DFT results

MgAl2O4 spinel (space group Fd-3m), Ni on Mg's site | DFT-r2SCAN (remark: this charge state isn't settled) | distance from the Ni atom to its nearest neighbour, O (charge -1) 1.97 Å | displacement of the Ni atom from the lattice site (charge -1) 0.13 Å